Computed values

ωB97M-V//ωB97X-D3(BJ) gives gaseous C4F10 (name: decafluorobutane) (remark: probably too low, as the hole spreads too widely) a vertical ionization energy of 12.94 eV.
B2GP-PLYP-D3(BJ)//ωB97X-D3(BJ) gives gaseous CFBr2 (name: dibromofluoromethyl radical) (remark: not checked against measurements) a vertical ionization energy of 8.79 eV, a vertical electron affinity of 0.85 eV, an adiabatic electron affinity of 2.26 eV and an anion vertical detachment energy of 3.42 eV.
PBE0-D3(BJ)//ωB97X-D3(BJ) gives gaseous SiF2(OSiMe3) (name: difluoro(trimethylsiloxo)silicon) (remark: not checked against measurements) a vertical ionization energy of 9.17 eV, an adiabatic ionization energy (the cation is rearranged) of 5.98 eV, a vertical electron affinity of 1.01 eV, an adiabatic electron affinity of 1.93 eV and an anion vertical detachment energy of 2.96 eV.
PBE0-D3(BJ)//ωB97X-D3(BJ) gives gaseous MoO2(OiPr) (name: isopropoxodioxomolybdenum) (remark: not checked against measurements) a vertical ionization energy of 8.75 eV, an adiabatic ionization energy of 8.39 eV, a vertical electron affinity of 1.45 eV, an adiabatic electron affinity of 1.66 eV and an anion vertical detachment energy of 1.79 eV.
B2GP-PLYP-D3(BJ)//ωB97X-D3(BJ) gives gaseous Sb(NMe2) (name: (dimethylamido)antimony) (remark: not checked against measurements; a ground state's spin is unsure; spin-contaminated) a vertical ionization energy of 7.02 eV and an adiabatic ionization energy of 6.86 eV.
B2GP-PLYP-D3(BJ)//ωB97X-D3(BJ) predicts that gaseous MnBr(CO)4 (name: bromotetracarbonylmanganese) (remark: not checked against measurements; the double hybrid and the other functionals disagree) has a vertical ionization energy of 9.60 eV.
PBE0-D3(BJ)//ωB97X-D3(BJ) predicts that gaseous CoCl2(py) (name: dichloro(pyridine)cobalt) (remark: not checked against measurements) has a vertical ionization energy of 8.96 eV, an adiabatic ionization energy of 8.58 eV, a vertical electron affinity of 1.34 eV, an adiabatic electron affinity of 1.39 eV and an anion vertical detachment energy of 1.53 eV.
ωB97M-V//ωB97X-D3(BJ) gives gaseous Ge(SH)4 (name: tetrakis(sulfanyl)germane) (remark: not checked against measurements) a vertical ionization energy of 9.61 eV, an adiabatic ionization energy of 9.03 eV, an adiabatic electron affinity of 1.05 eV and an anion vertical detachment energy of 2.51 eV.
ωB97M-V//ωB97X-D3(BJ) predicts that gaseous RhF6 (name: rhodium hexafluoride) (remark: not checked against measurements; probably too low, as the hole spreads too widely; spin-contaminated) has a vertical ionization energy of 14.63 eV.
ωB97M-V//ωB97X-D3(BJ) gives gaseous HfH2 (name: hafnium dihydride) (remark: not checked against measurements; spin-contaminated) a vertical ionization energy of 7.31 eV, an adiabatic ionization energy of 7.07 eV, a vertical electron affinity of 0.43 eV, an adiabatic electron affinity of 0.54 eV and an anion vertical detachment energy of 0.63 eV.
CCSD(T)//ωB97X-D3(BJ) predicts that gaseous SiBrI3 (name: bromotriiodosilane) has a vertical ionization energy of 9.44 eV.
r2SCAN-D4//ωB97X-D3(BJ) predicts that gaseous Nb(NMe2)3 (name: tris(dimethylamido)niobium) (remark: not checked against measurements) has a vertical ionization energy of 5.73 eV and an adiabatic ionization energy of 4.96 eV.
CCSD(T)//ωB97X-D3(BJ) gives gaseous MoMe(CO)2 (name: dicarbonyl(methyl)molybdenum) (remark: not checked against measurements) a vertical ionization energy of 7.54 eV, an adiabatic ionization energy of 7.25 eV and a vertical electron affinity of 1.42 eV.
CCSD(T)//ωB97X-D3(BJ) gives gaseous IrBr3 (name: iridium tribromide) (remark: not checked against measurements) a vertical ionization energy of 9.18 eV and a vertical electron affinity of 3.23 eV.
ωB97M-V//ωB97X-D3(BJ) predicts that gaseous SbH2(OiPr) (name: dihydrido(isopropoxo)antimony) (remark: not checked against measurements) has a vertical ionization energy of 9.69 eV, an adiabatic electron affinity of 0.11 eV and an anion vertical detachment energy of 1.61 eV.
CCSD(T)//ωB97X-D3(BJ) predicts that gaseous IrMe3 (name: trimethyliridium) (remark: not checked against measurements) has a vertical ionization energy of 7.64 eV, an adiabatic ionization energy of 7.60 eV, an adiabatic electron affinity of 0.57 eV and an anion vertical detachment energy of 1.67 eV.
r2SCAN-D4//ωB97X-D3(BJ) gives gaseous CH2BrI (name: bromoiodomethane) (remark: this method's mean absolute error is over its lab check's limit) a vertical ionization energy of 9.37 eV.
r2SCAN-D4//ωB97X-D3(BJ) gives gaseous VO(NH2)3 (name: triamidooxovanadium) (remark: not checked against measurements) a vertical ionization energy of 8.50 eV, an adiabatic ionization energy of 8.23 eV, a vertical electron affinity of -0.07 eV, an adiabatic electron affinity of 0.69 eV and an anion vertical detachment energy of 1.41 eV.
r2SCAN-D4//ωB97X-D3(BJ) predicts that gaseous Hf(vinyl)(OMe)3 (name: trimethoxo(vinyl)hafnium) (remark: not checked against measurements) has a vertical ionization energy of 8.60 eV and an adiabatic ionization energy of 7.94 eV.
B2GP-PLYP-D3(BJ)//ωB97X-D3(BJ) gives gaseous BBr3(SMe2) (name: tribromo(dimethyl sulfide)boron) (remark: not checked against measurements) a vertical ionization energy of 9.38 eV, an adiabatic electron affinity (the anion is in loosely held pieces) of 0.99 eV and an anion vertical detachment energy (the anion is in loosely held pieces) of 4.45 eV.
ωB97M-V//ωB97X-D3(BJ) predicts that gaseous PtF3 (name: platinum trifluoride) (remark: not checked against measurements) has a vertical ionization energy of 12.05 eV, a vertical electron affinity of 3.53 eV, an adiabatic electron affinity of 3.87 eV and an anion vertical detachment energy of 4.21 eV.
r2SCAN-D4//ωB97X-D3(BJ) predicts that gaseous SiF3(hfac) (name: trifluoro(hexafluoroacetylacetonato)silane) (remark: not checked against measurements) has a vertical ionization energy of 10.78 eV, an adiabatic ionization energy (the cation is rearranged) of 10.29 eV, a vertical electron affinity of 1.68 eV, an adiabatic electron affinity of 2.96 eV and an anion vertical detachment energy of 3.38 eV.
r2SCAN-D4//ωB97X-D3(BJ) predicts that gaseous Te(tBu)F (name: (tert-butyl)fluorotellurium) (remark: not checked against measurements) has a vertical ionization energy of 8.00 eV, an adiabatic ionization energy of 7.92 eV, a vertical electron affinity of 0.35 eV, an adiabatic electron affinity of 1.14 eV and an anion vertical detachment energy of 1.98 eV.
r2SCAN-D4//ωB97X-D3(BJ) gives gaseous As(SiH3)3 (name: tris(silyl)arsine) (remark: not checked against measurements) a vertical ionization energy of 9.22 eV, an adiabatic ionization energy of 8.06 eV, an adiabatic electron affinity of 0.22 eV and an anion vertical detachment energy of 1.62 eV.
B2GP-PLYP-D3(BJ)//ωB97X-D3(BJ) predicts that gaseous Co(C2H4)2 (name: bis(ethylene)cobalt) (remark: not checked against measurements; the double hybrid and the other functionals disagree) has a vertical ionization energy of 5.23 eV and an adiabatic ionization energy of 5.06 eV.
ωB97M-V//ωB97X-D3(BJ) gives gaseous TaCl3Br2 (name: dibromotrichlorotantalum) (remark: not checked against measurements) a vertical ionization energy of 10.71 eV, an adiabatic ionization energy (the cation is rearranged) of 9.50 eV, a vertical electron affinity of 2.55 eV, an adiabatic electron affinity of 2.85 eV and an anion vertical detachment energy of 3.10 eV.
r2SCAN-D4//ωB97X-D3(BJ) gives gaseous Al(SiH3)Cl (name: chloro(silyl)aluminium) (remark: not checked against measurements) a vertical ionization energy of 7.74 eV, an adiabatic ionization energy of 6.94 eV, a vertical electron affinity of 1.21 eV, an adiabatic electron affinity of 1.69 eV and an anion vertical detachment energy of 2.02 eV.
B2GP-PLYP-D3(BJ)//ωB97X-D3(BJ) predicts that gaseous H2 (name: hydrogen) has a vertical ionization energy of 16.29 eV and an adiabatic ionization energy of 15.23 eV.
ωB97M-V//ωB97X-D3(BJ) gives gaseous SeOF2 (name: difluorooxoselenium) (remark: not checked against measurements) a vertical ionization energy of 12.23 eV, an adiabatic ionization energy of 11.79 eV, a vertical electron affinity of 0.01 eV and an anion vertical detachment energy of 3.77 eV.
PBE0-D3(BJ)//ωB97X-D3(BJ) predicts that gaseous Co(CO)(NO)(N2) (name: carbonyl(dinitrogen)(nitrosyl)cobalt) (remark: not a one-electron transition, so may not be a spectrum's first strong band) has a vertical ionization energy of 7.62 eV.
ωB97M-V//ωB97X-D3(BJ) gives gaseous TeH(OSiMe3) (name: hydrido(trimethylsiloxo)tellurium) (remark: not checked against measurements) a vertical ionization energy of 8.36 eV, an adiabatic ionization energy of 8.00 eV, an adiabatic electron affinity of 1.06 eV and an anion vertical detachment energy of 2.39 eV.
PBE0-D3(BJ)//ωB97X-D3(BJ) gives gaseous VMe4 (name: tetramethylvanadium) (remark: not checked against measurements) a vertical ionization energy of 7.34 eV, an adiabatic ionization energy of 7.11 eV, a vertical electron affinity of 1.08 eV, an adiabatic electron affinity of 1.52 eV and an anion vertical detachment energy of 1.86 eV.